Relaxed structures from a DFT study of the reaction TiCl4 → TiCl3* + Cl* (dissociative adsorption) on bare Ge(100), with buckled dimers (p(2×2))

They can include metastable forms and reference structures, such as a clean host or a free molecule. Learned potentials proposed many of the starting structures, and made any amorphous part.

A slab (Cl4Ge56H16Ti), relaxed in r2SCAN+rVV10 with the first 32 atoms held:
77
Lattice="11.3135 0 0 0 11.3135 0 0 0 30" pbc="T T F"
H 3.683 0.842 6.007
H 9.322 0.855 6
H 4.815 1.974 6.007
H 10.459 1.992 6
H 0.855 3.665 6
H 6.498 3.683 6.007
H 1.992 4.802 6
H 7.63 4.815 6.007
H 3.665 6.511 6
H 9.34 6.498 6.007
H 4.802 7.649 6
H 10.472 7.63 6.007
H 0.842 9.34 6.007
H 6.511 9.322 6
H 1.974 10.472 6.007
H 7.649 10.459 6
Ge 2.828 0 6.938
Ge 8.485 0 6.938
Ge 0 2.828 6.938
Ge 5.657 2.828 6.938
Ge 2.828 5.657 6.938
Ge 8.485 5.657 6.938
Ge 0 8.485 6.938
Ge 5.657 8.485 6.938
Ge 1.414 1.414 8.352
Ge 7.071 1.414 8.352
Ge 4.243 4.243 8.352
Ge 9.899 4.243 8.352
Ge 1.414 7.071 8.352
Ge 7.071 7.071 8.352
Ge 4.243 9.899 8.352
Ge 9.899 9.899 8.352
Ge 5.628 5.686 9.741
Ge 8.532 2.782 9.755
Ge 2.792 2.868 9.756
Ge 0.011 5.646 9.766
Ge 2.866 8.447 9.77
Ge 8.445 8.523 9.756
Ge 0.003 11.311 9.766
Ge 5.668 11.303 9.766
Ge 7.072 4.24 11.026
Ge 4.209 1.423 11.088
Ge 9.89 7.105 11.087
Ge 1.44 9.873 11.119
Ge 9.927 1.386 11.255
Ge 1.415 4.266 11.259
Ge 4.259 7.055 11.271
Ge 7.048 9.898 11.26
Ge 5.659 2.863 12.415
Ge 8.45 5.657 12.411
Ge 2.819 0.021 12.51
Ge 11.29 8.495 12.511
Ge 0.039 2.808 12.694
Ge 2.829 5.672 12.743
Ge 5.642 8.486 12.743
Ge 8.505 11.274 12.696
Ge 7.043 1.505 13.924
Ge 9.808 4.273 13.918
Ge 1.561 1.434 14.081
Ge 4.212 4.064 14.062
Ge 7.251 7.101 14.06
Ge 1.46 7.249 14.102
Ge 9.88 9.752 14.086
Ge 4.065 9.854 14.102
Ge 4.935 0.687 14.849
Ge 6.315 5 14.899
Ge 10.629 6.376 14.851
Ge 0.581 10.734 15.115
Ge 8.094 3.222 15.341
Ge 3.259 2.387 15.696
Ge 8.924 8.054 15.7
Ge 2.369 8.946 15.757
Cl 7.948 0.243 16.866
Cl 11.078 3.384 16.858
Cl 11.17 0.161 17.309
Ti 9.432 1.895 17.298
Cl 8.734 2.596 19.227

A slab (Cl4Ge56H16Ti), relaxed in r2SCAN+rVV10 with the first 32 atoms held:
77
Lattice="11.3135 0 0 0 11.3135 0 0 0 30" pbc="T T F"
H 3.683 0.842 6.007
H 9.322 0.855 6
H 4.815 1.974 6.007
H 10.459 1.992 6
H 0.855 3.665 6
H 6.498 3.683 6.007
H 1.992 4.802 6
H 7.63 4.815 6.007
H 3.665 6.511 6
H 9.34 6.498 6.007
H 4.802 7.649 6
H 10.472 7.63 6.007
H 0.842 9.34 6.007
H 6.511 9.322 6
H 1.974 10.472 6.007
H 7.649 10.459 6
Ge 2.828 0 6.938
Ge 8.485 0 6.938
Ge 0 2.828 6.938
Ge 5.657 2.828 6.938
Ge 2.828 5.657 6.938
Ge 8.485 5.657 6.938
Ge 0 8.485 6.938
Ge 5.657 8.485 6.938
Ge 1.414 1.414 8.352
Ge 7.071 1.414 8.352
Ge 4.243 4.243 8.352
Ge 9.899 4.243 8.352
Ge 1.414 7.071 8.352
Ge 7.071 7.071 8.352
Ge 4.243 9.899 8.352
Ge 9.899 9.899 8.352
Ge 11.304 0.006 9.76
Ge 8.53 2.786 9.756
Ge 2.785 2.872 9.763
Ge 0.015 5.643 9.76
Ge 5.65 5.666 9.76
Ge 2.87 8.44 9.756
Ge 8.442 8.528 9.759
Ge 5.659 11.312 9.766
Ge 4.215 1.443 11.1
Ge 7.094 4.217 11.079
Ge 9.884 7.089 11.073
Ge 1.439 9.876 11.08
Ge 9.922 1.398 11.254
Ge 1.397 4.26 11.27
Ge 4.257 7.048 11.253
Ge 7.049 9.921 11.256
Ge 5.664 2.839 12.484
Ge 8.496 5.654 12.456
Ge 0.002 8.477 12.462
Ge 2.82 11.306 12.482
Ge 8.472 0.021 12.701
Ge 0.005 2.816 12.725
Ge 2.84 5.651 12.727
Ge 5.634 8.498 12.7
Ge 7.16 7.063 13.996
Ge 9.902 9.808 14.006
Ge 1.566 1.439 14.082
Ge 7.103 1.571 14.064
Ge 4.213 4.088 14.086
Ge 9.74 4.187 14.056
Ge 1.471 7.232 14.059
Ge 4.087 9.871 14.063
Ge 10.684 6.287 14.83
Ge 4.975 0.685 14.858
Ge 6.349 4.951 14.896
Ge 0.705 10.619 14.894
Ge 8.949 8.012 15.41
Ge 3.272 2.38 15.695
Ge 8.06 3.247 15.706
Ge 2.41 8.914 15.706
Cl 6.901 10.102 16.859
Cl 7.607 6.543 17.984
Ti 8.238 8.687 17.974
Cl 10.397 9.247 18.053
Cl 7.663 9.214 20.048

A slab (Cl4Ge56H16Ti), relaxed in r2SCAN+rVV10 with the first 32 atoms held:
77
Lattice="11.3135 0 0 0 11.3135 0 0 0 30" pbc="T T F"
H 3.683 0.842 6.007
H 9.322 0.855 6
H 4.815 1.974 6.007
H 10.459 1.992 6
H 0.855 3.665 6
H 6.498 3.683 6.007
H 1.992 4.802 6
H 7.63 4.815 6.007
H 3.665 6.511 6
H 9.34 6.498 6.007
H 4.802 7.649 6
H 10.472 7.63 6.007
H 0.842 9.34 6.007
H 6.511 9.322 6
H 1.974 10.472 6.007
H 7.649 10.459 6
Ge 2.828 0 6.938
Ge 8.485 0 6.938
Ge 0 2.828 6.938
Ge 5.657 2.828 6.938
Ge 2.828 5.657 6.938
Ge 8.485 5.657 6.938
Ge 0 8.485 6.938
Ge 5.657 8.485 6.938
Ge 1.414 1.414 8.352
Ge 7.071 1.414 8.352
Ge 4.243 4.243 8.352
Ge 9.899 4.243 8.352
Ge 1.414 7.071 8.352
Ge 7.071 7.071 8.352
Ge 4.243 9.899 8.352
Ge 9.899 9.899 8.352
Ge 11.3 0.008 9.758
Ge 8.53 2.781 9.76
Ge 2.784 2.875 9.76
Ge 0.014 5.648 9.758
Ge 5.649 5.663 9.76
Ge 2.87 8.441 9.761
Ge 8.443 8.53 9.761
Ge 5.664 11.307 9.76
Ge 4.219 1.438 11.08
Ge 7.093 4.216 11.08
Ge 9.889 7.096 11.077
Ge 1.425 9.874 11.077
Ge 9.921 1.391 11.266
Ge 1.392 4.265 11.266
Ge 4.263 7.048 11.261
Ge 7.051 9.924 11.262
Ge 8.5 5.654 12.447
Ge 2.813 0.002 12.45
Ge 5.656 2.826 12.472
Ge 0 8.485 12.483
Ge 8.481 0.004 12.728
Ge 0 2.828 12.723
Ge 2.833 5.654 12.726
Ge 5.656 8.487 12.712
Ge 7.234 7.089 14.012
Ge 4.081 9.883 14.018
Ge 1.57 1.447 14.06
Ge 7.102 1.577 14.066
Ge 4.213 4.082 14.06
Ge 9.742 4.211 14.058
Ge 1.456 7.22 14.074
Ge 9.861 9.752 14.074
Ge 10.625 6.344 14.84
Ge 0.691 10.626 14.846
Ge 4.969 0.686 14.856
Ge 6.341 4.98 14.861
Ge 8.911 8.019 15.649
Ge 3.268 2.389 15.688
Ge 8.047 3.274 15.692
Ge 2.403 8.95 15.654
Cl 5.11 6.648 17.093
Cl 6.16 10.207 17.119
Ti 5.655 8.416 18.297
Cl 7.367 7.914 19.531
Cl 3.979 8.883 19.592

A slab (Cl4Ge56H16Ti), relaxed in r2SCAN+rVV10 with the first 32 atoms held:
77
Lattice="11.3135 0 0 0 11.3135 0 0 0 30" pbc="T T F"
H 3.683 0.842 6.007
H 9.322 0.855 6
H 4.815 1.974 6.007
H 10.459 1.992 6
H 0.855 3.665 6
H 6.498 3.683 6.007
H 1.992 4.802 6
H 7.63 4.815 6.007
H 3.665 6.511 6
H 9.34 6.498 6.007
H 4.802 7.648 6
H 10.472 7.63 6.007
H 0.842 9.34 6.007
H 6.511 9.322 6
H 1.974 10.472 6.007
H 7.648 10.459 6
Ge 2.828 0 6.938
Ge 8.485 0 6.938
Ge 0 2.828 6.938
Ge 5.657 2.828 6.938
Ge 2.828 5.657 6.938
Ge 8.485 5.657 6.938
Ge 0 8.485 6.938
Ge 5.657 8.485 6.938
Ge 1.414 1.414 8.352
Ge 7.071 1.414 8.352
Ge 4.243 4.243 8.352
Ge 9.899 4.243 8.352
Ge 1.414 7.071 8.352
Ge 7.071 7.071 8.352
Ge 4.243 9.899 8.352
Ge 9.899 9.899 8.352
Ge 5.655 -0.001 9.766
Ge 11.299 0.003 9.761
Ge 8.524 2.79 9.752
Ge 2.787 2.874 9.763
Ge 0.023 5.643 9.756
Ge 5.649 5.665 9.757
Ge 2.868 8.44 9.762
Ge 8.446 8.525 9.759
Ge 4.205 1.436 11.101
Ge 7.065 4.196 11.077
Ge 9.875 7.065 11.068
Ge 1.414 9.858 11.09
Ge 9.927 1.411 11.245
Ge 7.052 9.921 11.25
Ge 1.412 4.275 11.271
Ge 4.273 7.057 11.255
Ge 8.49 5.623 12.424
Ge 5.625 2.839 12.5
Ge 11.283 8.449 12.488
Ge 2.801 11.293 12.473
Ge 8.45 0.056 12.684
Ge 0.006 2.84 12.712
Ge 2.868 5.662 12.735
Ge 5.65 8.509 12.711
Ge 7.203 7.038 13.945
Ge 9.733 4.205 14.03
Ge 9.94 9.905 13.994
Ge 1.601 1.509 14.069
Ge 7.117 1.606 14.074
Ge 4.264 4.126 14.095
Ge 1.523 7.257 14.073
Ge 4.108 9.91 14.053
Ge 4.986 0.731 14.842
Ge 10.75 6.278 14.819
Ge 0.777 10.685 14.868
Ge 6.34 5.032 15.104
Ge 9.048 8.03 15.294
Ge 3.302 2.426 15.692
Ge 8.112 3.256 15.733
Ge 2.445 8.958 15.696
Cl 6.361 9.261 16.596
Cl 5.771 5.98 17.273
Ti 7.617 7.545 17.405
Cl 9.103 5.804 17.545
Cl 8.18 8.492 19.291

A slab (Cl4Ge56H16Ti), relaxed in r2SCAN+rVV10 with the first 32 atoms held:
77
Lattice="11.3135 0 0 0 11.3135 0 0 0 30" pbc="T T F"
H 3.683 0.842 6.007
H 9.322 0.855 6
H 4.815 1.974 6.007
H 10.459 1.992 6
H 0.855 3.665 6
H 6.498 3.683 6.007
H 1.992 4.802 6
H 7.63 4.815 6.007
H 3.665 6.511 6
H 9.34 6.498 6.007
H 4.802 7.649 6
H 10.472 7.63 6.007
H 0.842 9.34 6.007
H 6.511 9.322 6
H 1.974 10.472 6.007
H 7.649 10.459 6
Ge 2.828 0 6.938
Ge 8.485 0 6.938
Ge 0 2.828 6.938
Ge 5.657 2.828 6.938
Ge 2.828 5.657 6.938
Ge 8.485 5.657 6.938
Ge 0 8.485 6.938
Ge 5.657 8.485 6.938
Ge 1.414 1.414 8.352
Ge 7.071 1.414 8.352
Ge 4.243 4.243 8.352
Ge 9.899 4.243 8.352
Ge 1.414 7.071 8.352
Ge 7.071 7.071 8.352
Ge 4.243 9.899 8.352
Ge 9.899 9.899 8.352
Ge 11.304 0.012 9.756
Ge 8.526 2.787 9.757
Ge 2.784 2.873 9.765
Ge 0.016 5.641 9.761
Ge 5.644 5.666 9.755
Ge 2.87 8.443 9.757
Ge 8.45 8.52 9.76
Ge 5.66 11.31 9.765
Ge 4.218 1.442 11.099
Ge 7.086 4.225 11.071
Ge 9.89 7.084 11.082
Ge 1.435 9.886 11.073
Ge 9.926 1.401 11.256
Ge 1.396 4.26 11.277
Ge 4.255 7.043 11.256
Ge 7.054 9.915 11.252
Ge 8.515 5.615 12.442
Ge 0.044 8.458 12.444
Ge 5.671 2.834 12.478
Ge 2.827 11.302 12.479
Ge 8.472 0.017 12.702
Ge 11.306 2.825 12.737
Ge 2.83 5.663 12.738
Ge 5.639 8.497 12.7
Ge 7.148 7.01 13.973
Ge 9.956 9.818 13.975
Ge 1.572 1.446 14.074
Ge 7.104 1.569 14.07
Ge 4.206 4.08 14.075
Ge 9.729 4.219 14.054
Ge 1.434 7.236 14.056
Ge 4.086 9.861 14.072
Ge 4.964 0.687 14.848
Ge 6.358 4.887 14.888
Ge 0.764 10.608 14.89
Ge 10.835 6.131 15.147
Ge 9.053 7.911 15.245
Ge 3.269 2.383 15.694
Ge 8.089 3.235 15.706
Ge 2.422 8.878 15.708
Cl 6.84 10.234 17.108
Cl 11.303 5.66 17.238
Ti 8.331 8.675 17.545
Cl 7.528 6.822 18.37
Cl 10.221 9.401 18.356

A slab (Cl4Ge56H16Ti), relaxed in r2SCAN+rVV10 with the first 32 atoms held:
77
Lattice="11.3135 0 0 0 11.3135 0 0 0 30" pbc="T T F"
H 3.683 0.842 6.007
H 9.322 0.855 6
H 4.815 1.974 6.007
H 10.459 1.992 6
H 0.855 3.665 6
H 6.498 3.683 6.007
H 1.992 4.802 6
H 7.63 4.815 6.007
H 3.665 6.511 6
H 9.34 6.498 6.007
H 4.802 7.649 6
H 10.472 7.63 6.007
H 0.842 9.34 6.007
H 6.511 9.322 6
H 1.974 10.472 6.007
H 7.649 10.459 6
Ge 2.828 0 6.938
Ge 8.485 0 6.938
Ge 0 2.828 6.938
Ge 5.657 2.828 6.938
Ge 2.828 5.657 6.938
Ge 8.485 5.657 6.938
Ge 0 8.485 6.938
Ge 5.657 8.485 6.938
Ge 1.414 1.414 8.352
Ge 7.071 1.414 8.352
Ge 4.243 4.243 8.352
Ge 9.899 4.243 8.352
Ge 1.414 7.071 8.352
Ge 7.071 7.071 8.352
Ge 4.243 9.899 8.352
Ge 9.899 9.899 8.352
Ge 5.658 -0.001 9.766
Ge 11.305 0.013 9.759
Ge 8.525 2.786 9.759
Ge 2.785 2.871 9.767
Ge 0.018 5.64 9.755
Ge 5.642 5.667 9.757
Ge 2.869 8.446 9.758
Ge 8.447 8.524 9.759
Ge 4.218 1.443 11.105
Ge 7.082 4.222 11.073
Ge 9.891 7.084 11.067
Ge 1.44 9.89 11.079
Ge 9.924 1.401 11.262
Ge 1.394 4.261 11.275
Ge 4.252 7.045 11.26
Ge 7.051 9.92 11.253
Ge 8.515 5.622 12.425
Ge 0.036 8.459 12.433
Ge 5.666 2.835 12.488
Ge 2.832 11.305 12.494
Ge 8.47 0.014 12.71
Ge 11.304 2.831 12.739
Ge 2.822 5.665 12.738
Ge 5.64 8.499 12.704
Ge 9.721 4.233 14.04
Ge 7.167 7.014 13.956
Ge 1.422 7.243 14.046
Ge 9.95 9.799 13.973
Ge 1.565 1.452 14.083
Ge 7.105 1.57 14.081
Ge 4.197 4.089 14.081
Ge 4.095 9.86 14.092
Ge 4.969 0.69 14.867
Ge 6.354 4.897 14.867
Ge 0.757 10.609 14.876
Ge 10.828 6.136 15.152
Ge 9.032 7.924 15.302
Ge 3.269 2.384 15.696
Ge 8.085 3.253 15.693
Ge 2.406 8.88 15.7
Cl 0.067 5.581 17.197
Cl 8.19 11.044 17.222
Cl 5.922 8.189 17.412
Ti 8.008 8.868 17.436
Cl 9.229 8.005 19.004

A slab (Cl4Ge56H16Ti), relaxed in r2SCAN+rVV10 with the first 32 atoms held:
77
Lattice="11.3135 0 0 0 11.3135 0 0 0 30" pbc="T T F"
H 3.683 0.842 6.007
H 9.322 0.855 6
H 4.815 1.974 6.007
H 10.459 1.992 6
H 0.855 3.665 6
H 6.498 3.683 6.007
H 1.992 4.802 6
H 7.63 4.815 6.007
H 3.665 6.511 6
H 9.34 6.498 6.007
H 4.802 7.649 6
H 10.472 7.63 6.007
H 0.842 9.34 6.007
H 6.511 9.322 6
H 1.974 10.472 6.007
H 7.649 10.459 6
Ge 2.828 0 6.938
Ge 8.485 0 6.938
Ge 0 2.828 6.938
Ge 5.657 2.828 6.938
Ge 2.828 5.657 6.938
Ge 8.485 5.657 6.938
Ge 0 8.485 6.938
Ge 5.657 8.485 6.938
Ge 1.414 1.414 8.352
Ge 7.071 1.414 8.352
Ge 4.243 4.243 8.352
Ge 9.899 4.243 8.352
Ge 1.414 7.071 8.352
Ge 7.071 7.071 8.352
Ge 4.243 9.899 8.352
Ge 9.899 9.899 8.352
Ge 11.31 0.003 9.764
Ge 8.517 2.797 9.755
Ge 2.792 2.867 9.757
Ge 0.015 5.647 9.759
Ge 5.641 5.673 9.762
Ge 2.876 8.437 9.762
Ge 8.447 8.522 9.756
Ge 5.666 11.299 9.759
Ge 4.225 1.431 11.081
Ge 7.082 4.231 11.082
Ge 9.882 7.088 11.08
Ge 1.443 9.87 11.09
Ge 9.91 1.404 11.243
Ge 1.415 4.273 11.256
Ge 4.26 7.054 11.28
Ge 7.04 9.898 11.256
Ge 2.831 0.003 12.475
Ge 5.623 2.857 12.453
Ge 8.457 5.691 12.452
Ge 11.309 8.482 12.476
Ge 0.017 2.824 12.682
Ge 8.49 11.297 12.682
Ge 2.841 5.647 12.751
Ge 5.666 8.473 12.751
Ge 1.557 1.456 14.049
Ge 6.998 1.466 13.98
Ge 9.847 4.315 13.98
Ge 4.26 4.093 14.075
Ge 7.221 7.054 14.074
Ge 1.457 7.233 14.077
Ge 9.857 9.757 14.051
Ge 4.079 9.857 14.077
Ge 0.673 10.64 14.826
Ge 4.866 0.701 14.88
Ge 10.614 6.446 14.882
Ge 7.904 3.408 15.18
Ge 6.118 5.197 15.3
Ge 3.219 2.434 15.677
Ge 8.878 8.095 15.678
Ge 2.357 8.956 15.677
Cl 8.598 2.71 17.143
Ti 5.845 5.485 17.832
Cl 4.325 7.042 17.958
Cl 5.161 3.542 18.538
Cl 7.804 6.125 18.536

A slab (Cl4Ge56H16Ti), relaxed in r2SCAN+rVV10 with the first 32 atoms held:
77
Lattice="11.3135 0 0 0 11.3135 0 0 0 30" pbc="T T F"
H 3.683 0.842 6.007
H 9.322 0.855 6
H 4.815 1.974 6.007
H 10.459 1.992 6
H 0.855 3.665 6
H 6.498 3.683 6.007
H 1.992 4.802 6
H 7.63 4.815 6.007
H 3.665 6.511 6
H 9.34 6.498 6.007
H 4.802 7.648 6
H 10.472 7.63 6.007
H 0.842 9.34 6.007
H 6.511 9.322 6
H 1.974 10.472 6.007
H 7.648 10.459 6
Ge 2.828 0 6.938
Ge 8.485 0 6.938
Ge 0 2.828 6.938
Ge 5.657 2.828 6.938
Ge 2.828 5.657 6.938
Ge 8.485 5.657 6.938
Ge 0 8.485 6.938
Ge 5.657 8.485 6.938
Ge 1.414 1.414 8.352
Ge 7.071 1.414 8.352
Ge 4.243 4.243 8.352
Ge 9.899 4.243 8.352
Ge 1.414 7.071 8.352
Ge 7.071 7.071 8.352
Ge 4.243 9.899 8.352
Ge 9.899 9.899 8.352
Ge 11.297 0.015 9.749
Ge 8.522 2.795 9.765
Ge 2.79 2.87 9.763
Ge 0.018 5.64 9.759
Ge 5.647 5.666 9.755
Ge 2.866 8.448 9.757
Ge 8.451 8.517 9.763
Ge 5.663 11.304 9.761
Ge 4.224 1.433 11.091
Ge 7.08 4.233 11.091
Ge 9.891 7.077 11.086
Ge 1.422 9.89 11.067
Ge 4.256 7.046 11.249
Ge 9.921 1.395 11.256
Ge 1.399 4.258 11.271
Ge 7.055 9.913 11.253
Ge 0.04 8.46 12.445
Ge 5.651 2.828 12.475
Ge 8.536 5.613 12.463
Ge 2.814 11.308 12.46
Ge 8.459 0.022 12.71
Ge 11.306 2.824 12.725
Ge 2.837 5.663 12.724
Ge 5.631 8.504 12.699
Ge 4.217 4.075 14.035
Ge 7.171 7.023 13.966
Ge 1.455 7.245 14.035
Ge 9.966 9.833 13.989
Ge 4.079 9.883 14.049
Ge 1.584 1.467 14.068
Ge 7.108 1.589 14.08
Ge 9.732 4.193 14.06
Ge 4.961 0.711 14.833
Ge 0.793 10.618 14.885
Ge 6.312 4.947 15.022
Ge 10.883 6.092 15.116
Ge 9.138 7.915 15.282
Ge 3.28 2.409 15.687
Ge 8.102 3.236 15.74
Ge 2.441 8.88 15.69
Ti 7.238 7.674 16.891
Cl 6.34 9.667 16.911
Cl 5.625 5.963 17.137
Cl 0.099 5.606 17.187
Cl 8.41 7.383 18.699
